| crystal | space group | method | cell volume per atom [Å3/atom] |
|---|---|---|---|
| CdSiMoO6 | P312 | LDA+U | 11 |